First-principles data

HSE06 predicts that the As(Si)–O(i) complex in 4H-SiC (4H polytype, charge 0, spin 1/2, on the quasi-cubic site of Si, about C1 symmetry, nucleus: C with 4 Si at 1.88 to 1.90 Å, 3.6 Å from the atom with the most spin) (remark: this charge is never the stable one; probably depends on the cell's size) has an isotropic ¹³C hyperfine coupling constant of 32.4 MHz, a dipolar ¹³C hyperfine coupling constant T (A∥ = a_iso + 2T) of 0.27 MHz, an atomic spin population (Voronoi partitioning) of 0.006 electrons and a s contribution to the site's PAW-sphere spin magnetisation of 0.004 electrons.